[r²SCAN] strontium- and titanium-codoped wurtzite GaN, with 25% and 25% of cation sites occupied, respectively, fully relaxed Ga24Sr12Ti12N48 supercell, one special quasi-random structure (remark: not checked against measurements): longitudinal wave velocity along the c axis at constant electric displacement = 6.38 km s⁻¹
[LDA] magnesium- and tin-codoped wurtzite GaN, with 16.7% and 16.7% of cation sites occupied, respectively, fully relaxed Ga32Mg8Sn8N48 supercell, one special quasi-random structure (remark: not checked against measurements): longitudinal wave velocity along the c axis at constant electric displacement = 7.48 km s⁻¹
[HSE06] Cd-doped wurtzite ZnS with Cd on 33.3% of cation sites, fully relaxed Zn32Cd16S48 supercell, one special quasi-random structure (remark: not checked against measurements): longitudinal wave velocity along the c axis at constant electric displacement = 5.33 km s⁻¹